DFT results

compound	symmetry	system	method	remark	result
elementary step CH3NCH2* → CH3NCH* + H* on the Si-terminated (011) surface of IrSi (axes b < a < c)	-	-	RPBE//rev-vdW-DF2	-	activation barrier from the adsorbed reactant 0.38 eV; energy of the transition state relative to the gas-phase reactant -0.46 eV
gaseous SiEtF2	-	name: ethyldifluorosilicon	CCSD(T)//ωB97X-D3(BJ)	not checked against measurements	vertical ionization energy 8.71 eV; adiabatic ionization energy 7.50 eV; vertical electron affinity 0.97 eV; anion vertical detachment energy 2.23 eV
bilayer van der Waals heterostructure of PtS2 on HfS2 with parallel AbC AbC stacking	-	sites lettered from the bottom, anions in capitals, strained to a common lattice	r2SCAN+rVV10	not checked against measurements	valence band maximum relative to the vacuum above (at 0.25 of the way from Γ to K) -6.489 eV; share of the valence band maximum on layer 1 from the bottom 20 %; share of the valence band maximum on layer 2 from the bottom 80 %; conduction band minimum relative to the vacuum above (at M) -5.295 eV; share of the conduction band minimum on layer 1 from the bottom 99 %; share of the conduction band minimum on layer 2 from the bottom 1 %
process TaI3(g) + e⁻ → TaI2(g) + I⁺(g) + 2e⁻	-	-	B2GP-PLYP-D3(BJ)//ωB97X-D3(BJ)	not checked against measurements; includes a large, rough spin-orbit shift; a ground state's spin is unsure	thermochemical threshold energy at 0 K 13.77 eV
monoclinic (P21/c) ZrO2 with La on 6.25% of the cation sites, Si on 3.12% of the cation sites and compensating vacancies on 1.56% of the O sites	-	stress-free, one quasi-random Zr29La2SiO63 cell	r2SCAN+rVV10	the monoclinic phase is strongly distorted	monoclinic angle 98.8 degrees; volume per cation site 35.87 Å³
aqueous half-reaction [MoO3(OH)]⁻ + 2 H2O + e⁻ ⇌ [MoO(OH)5]²⁻	-	-	r2SCAN-D4/SMD//B3LYP-D4 with 12 explicit outer waters	the method's mean absolute error on like measurements is 0.30 V	standard reduction potential vs SHE -1.18 V
Si(100)-(2×1), with one H on each dimer atom	-	reaction Si-H* + SiHCl3 → Si-SiHCl2* + HCl (ligand exchange on a hydrogen-ended surface), 1.18 nm² cell	r2SCAN+rVV10	-	H-Cl distance at the transition state (a bond that the reaction forms) 1.89 Å; Si-Si distance at the transition state (a bond that the reaction forms) 2.70 Å; Si-H distance at the transition state (a bond that the reaction breaks) 1.74 Å; Si-Cl distance at the transition state (a bond that the reaction breaks) 2.82 Å; lower bound on the transition state's imaginary frequency 536 cm-1
elementary step *Cp → *cyclo[CCHCHCHCH] + *H on the Ni/Si termination of NiSi(111)	-	-	RPBE//rev-vdW-DF2	-	activation barrier from the adsorbed reactant 1.78 eV
layered hexagonal (held flat) Al0.67Sc0.33N with Gd on 4.17% of the cation sites	-	stress-free, one quasi-random Al30Sc16Gd2N48 cell	HSE06 on r2SCAN+rVV10 geometries	this method missed its lab check; 4f levels left out	calculated band gap (counting any defect levels) 2.45 eV
the gas-phase dissociative electron attachment e⁻ + SnCl3(NEtMe) → SnCl3⁻ + NEtMe	-	-	B2GP-PLYP-D3(BJ)//ωB97X-D3(BJ)	not checked against measurements	thermochemical threshold energy at 0 K -1.58 eV
HfO2:V,N (Pbcn, V cation fraction 6.25%, N anion fraction 3.12%)	-	stress-free, one quasi-random Hf30V2O62N2 cell	PBEsol	not checked against measurements	shortest edge of the pseudocubic cell 4.883 Å; middle edge of the pseudocubic cell 5.166 Å; longest edge of the pseudocubic cell 5.703 Å
α-Al2O3	R-3c	interstitial C, net spin 0 μB at charge +4 and 1 μB at charge +3, in a metastable form at charge +3	r²SCAN	the same atoms are lower as another defect; an unsure charge correction; from an extrapolated curve; such values missed their lab check	relaxation energy (charge +3, from the geometry of charge +4) 6.06 eV
free-standing α-Ga2O3(0001) slab (corundum, R-3c) with 6 cation layers	-	indexed on a 5.0 × 5.0 × 13.4 Å cell, with 1 HF taken up on each face per 22 Å² cell	PBEsol on r2SCAN+rVV10 geometries	not checked against measurements; sensitive to the arrangement of H	magnitude of the difference between its faces' vacuum levels 0.00 eV
decomposition of adsorbed TiCl2 to adsorbed TiCl and adsorbed Cl on silicon-terminated TiSi(210) (indexed with b < c < a)	-	-	optB88-vdW//rev-vdW-DF2	the same calculation in rev-vdW-DF2 missed its lab check; the top lies below the separated reactants or products	activation barrier from the adsorbed reactant 1.07 eV
monoclinic HfO2	-	Ti interstitial, charge +1, spin 1/2, about Ci symmetry, nucleus: Hf with 7 O at 2.03 to 2.24 Å, 3.3 Å from the atom with the most spin, mean of 2 alike	DD-PBE0 on HSE06 geometries	hardly checked against measurements for such a metal; the isotropic part lacks core polarization	isotropic ¹⁷⁷Hf hyperfine coupling a 2.48 MHz; axial ¹⁷⁷Hf hyperfine coupling b (A∥ = a + 2b) 0.17 MHz
gaseous BOCl2	-	name: dichlorooxoboron	ωB97M-V without VV10//ωB97X-D3(BJ)	-	dipole moment 0.61 D
CaPd2P2	I4/mmm	r2SCAN structure	r²SCAN	-	ballistic conductance per area (across the (001) plane) 0.661 ×10¹⁵ S/m²; ballistic conductance per area (across the (100) plane) 0.486 ×10¹⁵ S/m²; ballistic conductance per area (across the (110) plane) 0.501 ×10¹⁵ S/m²; ballistic conductance per area (across the (101) plane) 0.534 ×10¹⁵ S/m²; ballistic conductance per area (across the (111) plane) 0.516 ×10¹⁵ S/m²
hydroxyl-covered wurtzite-type ZnO(0001) bearing 5.6 bridge-bonded OH groups per square nanometer	-	surface Zn atom (bonded to 3 O, and to S of the adsorbate; 1.1 Å below the adsorbate-free surface's top heavy atom) beside reacted H2S (split into SH (on Zn) and H (on O)), coverage 0.92 per nm²	PBEsol ΔSCF on r2SCAN+rVV10 geometries	its lab check passed, but had no case like this; the slab has an unscreened polarization field; the slab's own field lowers the top's lines by roughly 0.2 eV against the substrate's; its calibration, in a metal, may not carry over; other products may be lower	core-level Zn 2p3/2 binding energy (from the vacuum level of the adsorbate-free surface, calibrated to one measured line) 1024.44 eV
(0001) surface of β-Si3N4 covered by 6.0 NH2 and 6.0 NH per nm²	-	reaction N-H* + Ru(EtCp)(dmpd) → N-Ru(EtCp)* + Hdmpd (first ligand exchange; dmpd = 2,4-dimethylpentadienyl), 1.50 nm² cell	rev-vdW-DF2//r2SCAN+rVV10	r2SCAN+rVV10 missed its lab check on barriers	activation barrier (from the adsorbed state) 1.81 eV; transition-state energy (relative to the separated reactants) 1.18 eV; reverse barrier (from the adsorbed products) 0.42 eV; overall barrier (largest rise from any state to a later one, desorption included) 1.89 eV
gas-phase reaction CrO2(OiPr)2 → CrO2H(OiPr) + Me2CO	-	-	r2SCAN-D4//PBE0-D3(BJ)	not checked against measurements	activation enthalpy at 298 K (one step) 196.2 kJ/mol
solid Ta(iPr-famd)(NMe2)3(N3)	-	molecular crystal, space group P212121, 4 formula units per primitive cell	PBE0-D4//rev-vdW-DF2	the same calculation in rev-vdW-DF2 missed its lab check on differences between like compounds	static sublimation energy (no vibrations) 105.8 kJ/mol; sublimation enthalpy at 298 K (estimated as the static energy minus 2RT) 100.8 kJ/mol; D4 dispersion part of the static sublimation energy 112.2 kJ/mol
bare W(110)	-	reaction [C5H7O2]* + MoO2Cl2 → Cl* + [C5H7O2]MoO2Cl* at a full inhibitor layer of acetylacetone (enol) (bound by Hacac → C5H7O2* + ½ H2; 2.7 per nm²), 1.48 nm² cell	rev-vdW-DF2//r2SCAN+rVV10	not checked against measurements	reaction energy (from the separated reactants to the adsorbed products) -0.06 eV
glassy Si2N2O	-	reaction Si-O + HF → Si-F + H-O of one molecule with one Si-O bond, mean over 3 typical bonds	rev-vdW-DF2 on r2SCAN+rVV10 geometries	the same calculation in r2SCAN+rVV10 missed its lab check on reaction energies; a learned potential made the glass; at some sites the attacked bond doesn't fully break	reaction energy (from the free gas and the empty glass, negative if favourable) 1.06 eV
C	Fd-3m	Ga on C's site, net spin 2 μB at charge +1 and 1 μB at charge 0	HSE06	-	mass-weighted displacement ΔQ between the charge states (+1/0) 0.57 amu^½ Å; largest displacement of an atom between the charge states (+1/0) 0.05 Å
methyl-terminated OSG (SiCOH) with Me/Si = 1.0 (Si22C22O33H66 cell)	-	one He atom, at one cell's lowest site, centred 2.59 Å from the nearest atom of the undisturbed glass, closest contact He to H 2.62 Å	rev-vdW-DF2 on r2SCAN+rVV10 geometries	not checked against measurements; the glass is a bond-switching model	solution energy (from the free gas, negative if bound) -0.05 eV
a-In-Ga-Zn-O (In:Ga:Zn = 3:1:1) containing an H_i defect	-	168-atom sample no. 1, Fermi level at the conduction band minimum, against ½H2	HSE06	a learned potential made the glass; not checked against measurements; includes a lasting rearrangement of the glass	formation energy at the most stable site (charge -1, as a hydroxyl beside two trapped electrons) 0.03 eV
dissociative attachment of a free electron to POBr (gas phase, products PBr⁻ and O)	-	-	CCSD(T)//ωB97X-D3(BJ)	not checked against measurements	thermochemical threshold energy at 0 K 5.13 eV
bare Ru(0001)	-	reaction Ru(dmpd)2 → C14H21Ru* + H* (by C-H scission; Ru(dmpd)2 = bis(2,4-dimethylpentadienyl)ruthenium) at a full inhibitor layer of acetylacetone (enol) (bound by Hacac → C5H7O2* + ½ H2; 2.5 per nm²), less one molecule per cell,, 1.57 nm² cell, gas at 10 Pa	transition-state theory on rev-vdW-DF2//r2SCAN+rVV10	not checked against measurements; with estimated vibrations	Arrhenius activation energy of the reaction from the adsorbed state (250 °C) 0.51 eV; log10 of the rate constant of the reaction from the adsorbed state in s⁻¹ (250 °C) 7.4; log10 of the reverse rate constant in s⁻¹ (250 °C) 7.1; log10 of the reaction probability per collision (250 °C) -4.0
amorphous SiO2 with 4.1 OH per nm²	-	N atom (in C6H6N; bonded to H and C, and to Si of the surface) of the adsorbed product of the step OH* + aniline → NHPh* + H2O, coverage 0.69 per nm²	HSE06 ΔSCF on r2SCAN+rVV10 geometries	not checked against measurements; one small patch, and a learned potential made the glass; the surface is metastable, as it has a lower form; the product may have lower forms	core-level N 1s binding-energy shift (relative to N bonded to 2 H and C in gaseous aniline) -0.67 eV
the aqueous cleavage of the In-O bond of In(OH)2(H2O)-OIn(OH)2(H2O) (a cluster model of In2O3) by HF with H3O⁺	-	3 further explicit waters, etchant at 1 mol/L, its parts already together, a path on which the metal first binds the new group	ωB97M-V/SMD//B3LYP-D4	this method missed its lab check; the metal has fewer neighbors than in many solids, so may react far more easily than its film; the metal may hold too few waters; ωB97M-V's barriers on metals are below measured ones; forms with a further bridge, which can be much lower, were left out	gas-phase electronic part of the Gibbs energy barrier at 25 °C 30.6 kJ/mol; continuum solvation part of the Gibbs energy barrier at 25 °C 24.0 kJ/mol; zero-point part of the Gibbs energy barrier at 25 °C 4.7 kJ/mol; thermal enthalpy part of the Gibbs energy barrier at 25 °C -5.2 kJ/mol; entropic (-TΔS) part of the Gibbs energy barrier at 25 °C 10.4 kJ/mol
amorphous InGaZnO4 with 6.9 OH per nm²	-	C atom (bonded to 3 H and C) of intact adsorbed acetic acid, coverage 0.86 per nm²	r2SCAN on r2SCAN+rVV10 geometries	one small patch, and a learned potential made the glass; the surface is metastable, as it has a lower form	Bader charge of C (ground state) -0.05 e; Bader charge of C (with the core hole, counting its charge) -1.13 e; adsorbate's gain of Bader electrons with the core hole (which overstates the charge transfer) 0.13
a 5-layer stack of WS2 in AbA BcB CbC BaB AcA stacking	-	sites lettered from the bottom, anions in capitals	rev-vdW-DF2 with spin-orbit coupling	not checked against measurements	conduction band minimum relative to the vacuum above (at 0.53 of the way from Γ to K) -4.473 eV; share of the conduction band minimum on layer 1 from the bottom 40 %; share of the conduction band minimum on layer 2 from the bottom 44 %; share of the conduction band minimum on layer 3 from the bottom 13 %; share of the conduction band minimum on layer 4 from the bottom 3 %; share of the conduction band minimum on layer 5 from the bottom 0.00 %